Crystal  System  Method  Remark  (+2/+1) charge transition level above the VBM of amorphous InGaZnO4 [eV]
O vacancy near the amorphous SiO2/amorphous InGaZnO4 interface (model 2)  at a depth of 3.4 Å in amorphous InGaZnO4 from interface 2  r²SCAN  one site in one model; a metastable level in HSE06; the glass itself may hold the carrier; includes a wider rearrangement of the stack; a lower structure may be missing; the same calculation in HSE06 missed its lab check  1.49